Crystal	Space group	Theory	Result
monoclinic ZnZr₂Sc	Cm	r2SCAN	states at the Fermi level per eV per atom of its element (Sc 3d) 0.69; states at the Fermi level per eV per atom of its element (Zr 4d) 0.94; states at the Fermi level per eV per atom of its element (Zn 3d) 0.012
cubic Ga₂IrCo	Fm3̄m	r2SCAN	states at the Fermi level per eV per atom of its element (Co 3d) 0.34; states at the Fermi level per eV per atom of its element (Ir 5d) 0.27; states at the Fermi level per eV per atom of its element (Ga 4s) 0.024; states at the Fermi level per eV per atom of its element (Ga 4p) 0.12